Simulation summary

| Formula | System | Functional | Remark | Result |
|---|---|---|---|---|
| Cl-terminated Si(100)-(2×1) (one Cl per dimer atom) | etch step (*Si)2(*SiCl)SiCl + H2O(g) → (*Si)2(*SiCl)Si(OH) + HCl(g) (H2O replacing Cl), 1.18 nm² surface cell | HSE06-D3(BJ)//r²SCAN+rVV10 with a ωB97M-V cluster correction | r2SCAN+rVV10 missed its lab check on barriers | activation energy Ea with respect to the adsorbed reactant state 0.84 eV; relative TS energy (separated reactants = 0) 0.51 eV; ΔE‡_rev (adsorbed products → TS) 0.30 eV; effective activation energy Ea,eff (largest rise from any state to any subsequent state, desorption included) 0.84 eV |
| 4H-SiC(000-1) with single-bilayer steps and hydrogen passivation everywhere but the reaction site | reaction SiH4(g) → SiH3* + H* (dissociative adsorption) at two neighbouring atoms of a step's edge (bare Si and bare Si), 2.62 nm² surface cell | ωB97M-V//r²SCAN+rVV10 | r2SCAN+rVV10 missed its lab check on barriers; a barrierless path may exist; a spin crossing wasn't calculated; a structure isn't fully relaxed; its electronic state is in doubt | energy barrier measured from the adsorbed state 0.10 eV; saddle-point energy relative to the separated reactants -0.18 eV; overall reaction barrier, maximum energy rise from any state to a subsequent state 0.10 eV |
| amorphous SiO2 with 4.1 OH/nm² | reaction O-H* + SiMe2Cl2 → O-SiMe2Cl* + HCl (SiMe2Cl2 = dichlorodimethylsilane), 1.45 nm² supercell | rev-vdW-DF2//r²SCAN+rVV10 | r2SCAN+rVV10 missed its lab check on barriers; one patch of a glass that a learned potential made; the adsorbed and transition states count from slightly different forms of the surface; the reference surface relaxed to a lower form; the slab has a lower form | reaction barrier from the adsorbed state 1.04 eV |
| adsorbate-free Si(001)-(2×1) strained biaxially by −1.5% in the surface plane | reaction Ge (adatom) + Si (top layer) → Ge (top layer) + Si (adatom) (an adatom's exchange into the top layer), 2.29 nm² surface cell | rev-vdW-DF2//r²SCAN+rVV10 | not checked against measurements; a bare dimer is flat rather than buckled in some state; a spin crossing wasn't calculated; its electronic state is in doubt | forward reaction barrier, Ea,fwd 1.21 eV; ΔE‡_rev 0.89 eV |
| monoclinic HfO2(-111) chlorinated to 2.3 Cl/nm² at terminal sites and 6.9 Cl/nm² at bridging sites | reaction Cl* + SiMe3(NMe2) → NMe2* + SiMe3Cl (SiMe3(NMe2) = (dimethylamino)trimethylsilane), 1.31 nm² supercell | rev-vdW-DF2//r²SCAN+rVV10 | r2SCAN+rVV10 missed its lab check on barriers; includes the strain of a crowded layer | reaction barrier from the adsorbed state 2.77 eV; ETS − E(separated reactants) 2.31 eV |
| β-Si3N4(0001) with 6.0 OH and 6.0 NH per nm², carrying the product of O-H* + Ru(tmm)(CO)3 → O-Ru(CO)3(tmm·H)* | reaction Ru(CO)3(tmm·H)* + H2 → RuH(CO)3(tmm·H)* + H* (with that H on an atom that held the fragment), 1.50 nm² supercell | r²SCAN+rVV10 | not checked against measurements; the slab has a lower form | reaction barrier from the adsorbed state 0.94 eV; ETS − E(separated reactants) 0.86 eV; reaction energy to the adsorbed products, relative to the separated reactants 0.13 eV |
| α-Al2O3(0001), hydroxylated, 15.3 bridging OH groups/nm² | reaction O-H* + O-Zr(NMe2)3* → (O)2Zr(NMe2)2* + HNMe2 (later ligand exchange; following O-H* + Zr(NMe2)4 → O-Zr(NMe2)3* + HNMe2; the grafted Zr is bonded to one O and two OH of the surface), 1.37 nm² surface cell | HSE06-D3(BJ)//r²SCAN+rVV10 | r2SCAN+rVV10 missed its lab check on barriers | forward reaction barrier, Ea,fwd 0.16 eV; ΔE‡_rev (adsorbed products) 0.24 eV; Ea,overall incl. desorption (largest energy increase from any state to a later one) 0.77 eV |
| bare Ru(0001) | reaction Ru(tmm)(CO)3 → C7H5O3Ru* + H* (by C-H scission; Ru(tmm)(CO)3 = tricarbonyl(trimethylenemethane)ruthenium), 1.01 nm² cell | RPBE//r²SCAN+rVV10 | r2SCAN+rVV10 missed its lab check on barriers; the adsorbed molecule has a nearly broken bond | reaction barrier from the adsorbed state 0.47 eV |
| H-covered Ge(111) with one adatom bound to each topmost Ge | etch step F2(g) → F (on the site's neighbour Ge and a further Ge) + F (on the site's own Ge), with the surface's Ge-Ge parted (the first reaction of F2 near the Ge-Ge back bond of (*Ge)3GeF), 1.25 nm² surface cell | r²SCAN+rVV10 | this method missed its lab check on barriers; another bond may react more easily; no saddle was found | barrier height above the first point on the reaction path 0.00 eV |